When AlN (space group P6_3mc) doped with 6.7×10²⁰ cm⁻³ of Sn replacing 1.39% of the Al atoms (periodic array of neutral dopants, at the undoped r2SCAN lattice, no spin-orbit coupling) is calculated with LAK on r²SCAN geometries (remark: not checked against measurements), the calculated centroid of the majority-spin Sn s-derived in-gap level, measured from the valence band maximum is 3.83 eV, the calculated onset of the majority-spin Sn s-derived gap state above the VBM is 3.75 eV, the calculated E$_{top}$ of the majority-spin Sn s gap level − E$_{VBM}$ is 3.85 eV, the percent occupancy of the majority-spin Sn s level in the forbidden gap is 100 % and the Sn projection of the majority-spin Sn s-like in-gap band is 32 %.